| Compound | Symmetry | System | Functional | Result |
|---|---|---|---|---|
| MgPtO3 | R3c | temperature: 300 | HSE06 hybrid DFT | lattice thermal conductivity along the c axis at room temperature (BTE, HSE06) 48.46 W/(m K) |
| La9Al5S21 | R3 | (02-21)-oriented surface | r2SCAN meta-GGA | surface energy γ 0.76 J/m2 |
| CuSbTe2 | P3m1 | - | HSEsol | magnetic moment per atom 0.00 Bohr magnetons per atom |
| LiCuF4 | I4/mcm | - | HSE06 hybrid DFT | calculated electronic band gap 3.69 eV |